{"formula": "BaAuP", "sg": "I4_1md, no. 109", "xc": "vdW-DF2", "remark": "doubtful: this method may have relaxed the cell to another structure than the given one", "volume [Å³/atom]": 29.7}
{"formula": "LiSbS", "sg": "P2_1/m, no. 11", "xc": "MACE-MPA-0 (machine-learned potential)", "volume [Å³/atom]": 24.6}
{"formula": "LaAgAs", "sg": "P-6m2, no. 187", "xc": "vdW-DF-C09", "volume [Å³/atom]": 23.6}
{"formula": "ordered NbSe0.5S1.5", "sg": "P-3m1, no. 164", "xc": "r2SCAN+D3(BJ)", "volume [Å³/atom]": 20.0}
{"formula": "Rb2LiIrI4Br2", "sg": "C2/m, no. 12", "xc": "PET-OMAD-S (machine-learned potential)", "volume [Å³/atom]": 34.4}
{"formula": "MgHfIrAl", "sg": "F-43m, no. 216", "xc": "SCAN", "volume [Å³/atom]": 16.2}
{"formula": "Hg3In3As2PSe3", "sg": "Cm, no. 8", "xc": "HSE06", "volume [Å³/atom]": 28.3}
{"formula": "VWTiRu", "sg": "F-43m, no. 216", "xc": "LDA", "volume [Å³/atom]": 13.9}
{"formula": "RbK2P", "sg": "Fm-3m, no. 225", "xc": "PBEsol+D3(BJ)-ATM", "volume [Å³/atom]": 28.8}
{"formula": "SrAg2GaSn", "sg": "Imm2", "xc": "LDA", "volume [Å³/atom]": 22.0}
{"formula": "Mo2AlRh", "sg": "I4/mmm, no. 139", "xc": "PBEsol", "volume [Å³/atom]": 14.4}
{"formula": "ordered In0.2Ga0.8P", "sg": "R3m, no. 160", "xc": "SG4", "volume [Å³/atom]": 21.0}